DFT results

| crystal | symmetry | system | method | remark | result | measured |
|---|---|---|---|---|---|---|
| Mg6GaAl | P4/mmm | - | HSE06 | - | density of states within about 0.2 eV of the Fermi level 0.348 states/eV per atom | - |
| C5H10N2O7P2 | No. 2 | pressure: 4 GPa | HSE06+D3 | - | theoretical band gap 6.26 eV | - |
| CdNi2Y | No. 194 | - | PBEsol | - | volume 16.9 Å³/atom | - |
| ordered CdSe0.75Te0.25 | No. 8 | under biaxial strain of +2.4% in the (100) plane | r2SCAN | - | volume 31.3 Å³/atom | - |
| Ga3AgFe2 | No. 123 | ferromagnetic configuration | LDA | - | density of states within about 0.4 eV of the Fermi level 0.856 states/eV per atom; spin polarisation near the Fermi level -25.48 %; largest spin moment on one atom 0.365 μB | - |
| Mg4SrO5 | No. 12 | - | HSE06 | - | theoretical smallest direct gap 5.017 eV | - |
| Sn2AlCo2 | No. 164 | - | HSE06 | - | theoretical band gap 0.00 eV | - |
| AlIn3YN5 | No. 44 | lattice parameters set to ScIn3AlN5 values | PBEsol | - | bulk modulus 171 GPa | - |
| Al2Ir | No. 225 | - | PBEsol | - | volume 16.6 Å³/atom | - |
| C13H11Br2N2Sb | Cm | +1% biaxial strain in the (001) plane | r2SCAN | doubtful: the cell may not be fully relaxed | mean electron mass 3.66 m_e | - |
| Ti6O | No. 163 | under biaxial strain of +2% in the (0001) plane | SCAN | - | density of states within about 0.4 eV of the Fermi level 0.804 states/eV per atom | - |
| germanium diselenide | No. 14 | lattice parameters set to SiSe2 values | HSE06+D3 | - | theoretical band gap 2.40 eV | unstrained GeSe2 (amorphous): optical gap = 2.24 eV (298 K, approximate) |
| Ti2TaO6 | No. 162 | P-31m atomic arrangement with 33% mixed pairs | PBEsol | doubtful | volume 10.7 Å³/atom | - |
| Sn2PtCo2Pd | No. 156 | - | PBEsol | - | density of states within about 0.2 eV of the Fermi level 0.723 states/eV per atom; spin polarisation near the Fermi level -27.68 %; shear modulus (Hill average) 32.30 GPa; Young's modulus (Hill average) 90.97 GPa; elastic constant C11 244.9 GPa; elastic constant C12 166.4 GPa | - |
| In2Pt | No. 140 | lattice parameters set to RhIn2 values | r2SCAN | - | mean distance to the nearest neighbour 2.819 Å; mean distance from the Pt site to its 10 nearest neighbours 2.847 Å | - |
| TiSrH4 | No. 166 | pressure: 8 GPa | PBEsol | - | density of states within about 0.2 eV of the Fermi level 0.329 states/eV per atom | - |
| Al3LaMg4 | No. 123 | - | PBEsol | - | elastic constant C33 83.80 GPa; elastic constant C44 34.18 GPa; Poisson's ratio (Hill average) 0.259; longitudinal speed of sound in a polycrystal 5.600 km/s; transverse speed of sound in a polycrystal 3.195 km/s; elastic Debye temperature 368.4 K | - |
| RuFeP4 | P2/m | +1% biaxial strain in the (001) plane | MACE-MPA-0 (machine-learned potential) | - | energy relative to the unstrained cell 3.256 meV/atom; mean in-plane stress, positive in tension 3.728 GPa | - |
| Y3ZrAs4 | Cmmm | - | r2SCAN | - | elastic Debye temperature 378.5 K | - |
| In4Ti5Ge | No. 123 | - | rSCAN | doubtful: it includes the strain energy of another functional's geometry | energy of formation -0.29 eV/atom | - |
| CoMn5 | No. 38 | - | HSE06 | - | theoretical band gap 0.00 eV | - |
| Pt4FePd3 | No. 123 | - | OFR2 | - | theoretical band gap 0.00 eV | - |
| C6H3F3 | No. 15 | pressure: 4.5 GPa | rVV10 | - | lowest optical phonon at the zone centre (negative if imaginary) 52.73 cm⁻¹ | - |
| Al5SeS4 | Immm | - | PBEsol | - | lowest optical phonon at the zone centre (negative if imaginary) 92.35 cm⁻¹ | - |
| orthorhombic perovskite bismuth indate | No. 33 | - | r2SCAN | doubtful | hole mass (harmonic mean over directions) 2.542 m_e | - |
| RuVTi2N4 | No. 187 | lattice parameters set to Ti2ZrRuN4 values | r2SCAN+D3(BJ)-ATM | - | density of states within about 0.2 eV of the Fermi level 0.495 states/eV per atom | - |
| Pt5Cr | No. 123 | - | r2SCAN | - | volume 15.1 Å³/atom | - |
| SnAuCo2 | No. 123 | under biaxial strain of +1% in the (100) plane | PET-OMat-S (machine-learned potential) | - | lowest optical phonon at the zone centre (negative if imaginary) 82.85 cm⁻¹ | - |
| Cd4S3 | No. 166 | - | PET-OMat-S (machine-learned potential) | - | volume 22.0 Å³/atom | - |
| C6H11NO5 | No. 1 | - | HSE06+D3 | - | lattice constant a 5.360 Å; lattice constant b 5.775 Å; lattice constant c 6.527 Å; density 1.611 g/cm³; mean distance to the nearest neighbour 1.078 Å; shortest distance from N to its first shell of neighbours 1.037 Å | - |
| In2NaAgTe4 | No. 82 | - | PET-OMat-S+D3(BJ) (machine-learned potential) | - | volume 35.4 Å³/atom | - |
| RbYO2 | P63/mmc | at 10 GPa | PET-MAD-S 1.6 (machine-learned potential) | - | shear modulus (Hill average) 54.63 GPa; Young's modulus (Hill average) 142.5 GPa; elastic constant C11 225.5 GPa; elastic constant C12 85.21 GPa; elastic constant C13 72.24 GPa; elastic constant C33 187.2 GPa | - |